Simulation summary

When VBi3 (Pnma) is calculated with r²SCAN+rVV10, the density is 9.58 g/cm³, the energy above competing phases is 108 meV/atom, the cohesive energy is 3.05 eV/atom and the states at Fermi level is 0.47 per eV per atom. When Sm2PdGeRu2O12 (P312) is calculated with r²SCAN+rVV10, the density is 6.48 g/cm³ and the energy above competing phases is 13 meV/atom. When PdZrF8 (P4/mmm) is calculated with r²SCAN+rVV10, the density is 4.57 g/cm³, the energy above competing phases is 297 meV/atom, the cohesive energy is 4.19 eV/atom and the states at Fermi level is 0.17 per eV per atom. We ran r²SCAN+rVV10 on PdGaS3 (Pnnm) and found that its density is 4.12 g/cm³, its energy above competing phases is 50 meV/atom and its cohesive energy is 3.90 eV/atom. When Ni2MoSe5 (P2/c) is calculated with r²SCAN+rVV10, the density is 6.61 g/cm³, the energy above competing phases is 48 meV/atom, the cohesive energy is 4.13 eV/atom and the states at Fermi level is 0.26 per eV per atom. When K6BeSi8 (Pa-3) is calculated with r2SCAN, the density is 1.61 g/cm³, the energy above competing phases is 58 meV/atom and the cohesive energy is 3.14 eV/atom. When BiGaO2 (P-1) is calculated with r²SCAN+rVV10, the density is 7.74 g/cm³, the energy above competing phases is 83 meV/atom, the cohesive energy is 4.37 eV/atom and the states at Fermi level is 0.00 per eV per atom. When SrAuSnF7 (P2/m) is calculated with r2SCAN, the density is 5.76 g/cm³, the energy above competing phases is 56 meV/atom and the cohesive energy is 4.23 eV/atom. When Sr2FeRuO6 (P21/c) is calculated with r²SCAN+U, the density is 5.88 g/cm³ and the energy above competing phases is -60 meV/atom. When BeMnFeO4 (Pnma) is calculated with r²SCAN+U, the density is 4.61 g/cm³ and the energy above competing phases is 31 meV/atom. When Mn2Co3Al (Cmmm) is calculated with r2SCAN, the density is 7.32 g/cm³, the energy above competing phases is 70 meV/atom, the cohesive energy is 4.27 eV/atom and the states at Fermi level is 0.49 per eV per atom. When Sc3InN4 (P4mm) is calculated with r2SCAN, the density is 4.43 g/cm³, the energy above competing phases is 46 meV/atom, the cohesive energy is 5.82 eV/atom and the states at Fermi level is 0.06 per eV per atom. When MnZrSe3 (P-31c) is calculated with r²SCAN+rVV10, the density is 5.42 g/cm³, the energy above competing phases is 33 meV/atom and the cohesive energy is 4.79 eV/atom. We ran r2SCAN on Cs3AgTe (P4/nmm) and found that its density is 3.92 g/cm³ and its cohesive energy is 2.12 eV/atom. When Ca2SmMgN3 (P4/mmm) is calculated with r2SCAN, the density is 4.23 g/cm³ and the states at Fermi level is 0.01 per eV per atom. When ScMoN2 (P3m1) is calculated with r2SCAN, the density is 6.66 g/cm³, the energy above competing phases is 83 meV/atom, the cohesive energy is 6.09 eV/atom and the states at Fermi level is 0.35 per eV per atom. When Ti2Zn3Ge (Cmcm) is calculated with r2SCAN, the density is 6.78 g/cm³, the cohesive energy is 3.30 eV/atom and the states at Fermi level is 0.407 per eV per atom. When Fe3O4 (P2/m) is calculated with r²SCAN+U, the density is 5.01 g/cm³ and the energy above competing phases is 33 meV/atom. When Fe3O4 (inverse spinel, Fd-3m) is measured, the density is 5.2 g/cm³. When CuCo2O3 (P63mc) is calculated with r²SCAN+U, the density is 6.02 g/cm³ and the energy above competing phases is 68 meV/atom. We ran r²SCAN+rVV10 on WZn3As4 (P1) and found that its density is 7.65 g/cm³, its energy above competing phases is 107 meV/atom, its cohesive energy is 3.28 eV/atom and its states at Fermi level is 0.18 per eV per atom. We ran r2SCAN on Pd5CuTe (P4/mmm) and found that its density is 10.45 g/cm³, its cohesive energy is 4.00 eV/atom and its states at Fermi level is 0.424 per eV per atom. When LuSc3O6 (R-3m) is calculated with r2SCAN, the density is 5.62 g/cm³, the energy above competing phases is 218 meV/atom and the cohesive energy is 6.99 eV/atom. We ran r²SCAN+U on Al2Ti3O5 (P-1) and found that its density is 4.28 g/cm³, its energy above competing phases is 90 meV/atom and its states at Fermi level is 0.09 per eV per atom. We ran r²SCAN+U+rVV10 on BiTiO3 (Pnma) and found that its density is 8.18 g/cm³ and its energy above competing phases is 198 meV/atom. When Fe2ZrS7 (Pmn21) is calculated with r²SCAN+rVV10, the density is 4.19 g/cm³, the energy above competing phases is 177 meV/atom and the cohesive energy is 4.48 eV/atom. We ran r²SCAN+rVV10 on Y2Ni2S5 (P3) and found that its density is 4.11 g/cm³, its energy above competing phases is 64 meV/atom, its cohesive energy is 5.27 eV/atom and its states at Fermi level is 0.09 per eV per atom. We ran r²SCAN+rVV10 on HgReCl6 (P3112) and found that its density is 4.77 g/cm³, its energy above competing phases is -15 meV/atom and its cohesive energy is 2.97 eV/atom. We ran r²SCAN+U+rVV10 on FeRhO2(SO4) (P1) and found that its density is 4.88 g/cm³ and its energy above competing phases is 69 meV/atom. When Al2IrO5 (C2/c) is calculated with r2SCAN, the density is 7.31 g/cm³, the energy above competing phases is 22 meV/atom, the cohesive energy is 5.97 eV/atom and the states at Fermi level is 0.21 per eV per atom. We ran r²SCAN+rVV10 on YZrAsS5 (Pna21) and found that its density is 4.27 g/cm³, its energy above competing phases is 57 meV/atom and its cohesive energy is 5.05 eV/atom. When Ti4MoNi3 (Cmmm) is calculated with r2SCAN, the density is 6.89 g/cm³, the cohesive energy is 5.09 eV/atom and the states at Fermi level is 0.881 per eV per atom. We ran r2SCAN on Dy2PdGeO6 (P21/c) and found that its density is 7.49 g/cm³ and its energy above competing phases is 41 meV/atom.